[PBE] SrAl2ZrO6 (R32, no. 155): mean electron mass = 1.84 m_e
[GFN1-xTB (tight binding)] Sn2GeSi (P-4m2, no. 115), ε_biax = -1.5% in the (001) plane (remark: without LO-TO splitting): top optical phonon = 341 cm-1
[PBE+D3(BJ)] Cd2SnZnO4 (Amm2, no. 38), under 6 GPa: volume = 13.1 Å³/atom
[PBE] ScTiFeCo3 (P6_3/mmc, no. 194): largest spin moment on one atom = 2.070 μB
[r²SCAN] TiSi (Cmmm, no. 65): density of states within about 0.2 eV of the Fermi level = 0.513 states/eV per atom
[PBEsol] AgCu4Al5 (C2/m), +3.6% uniaxial strain along [010], other dimensions held: computed band gap = 0.00 eV
[PBE+D3(BJ)] 1T-TiSe2, ε_biax = -1% in the (0001) plane: lattice constant a = 3.447 Å, lattice constant c = 5.889 Å, density = 5.641 g/cm³, mean distance to the nearest neighbour = 2.534 Å, shortest distance from Ti to its first shell of neighbours = 2.534 Å, longest distance from Ti to its first shell of neighbours = 2.534 Å; vs observed: unstrained TiSe2 (1T, P-3m1): a = 3.536, c = 6.021 Å (powder X-ray diffraction); unstrained TiSe2 (hexagonal, P-3m1): density 5.26 g/cm³
[PBE] MnGe3S2Se2 (Imm2): net moment = 0.62 μB/atom